Formula  System  Functional  Mean Born effective charge of Al (perpendicular to c) [e]  Mean Born effective charge of Al (along c) [e]  Mean Born effective charge of Sc (perpendicular to c) [e]  Mean Born effective charge of Sc (along c) [e]  Mean Born effective charge of Mg (perpendicular to c) [e]  Mean Born effective charge of Mg (along c) [e]
magnesium- and silicon-codoped wurtzite Al<sub>0.67</sub>Sc<sub>0.33</sub>N, with 2.08% and 2.08% of cation sites occupied, respectively  zero stress, one Al<sub>30</sub>Sc<sub>16</sub>SiMgN<sub>48</sub> special quasirandom structure (SQS)  r2SCAN+rVV10  2.64  2.77  2.98  3.24  1.83  1.91